Simulation summary

formula, symmetry, method, remark, formation energy referenced to the C2 phases of In₃GaTe₂Se₂ and Al₃GaTe₂Se₂ [meV per atom]
AlIn₂GaTe₂Se₂, C2, MACE-MPA-0 (machine-learned potential), doubtful: the cell and its end members may not have kept one structure, 48.91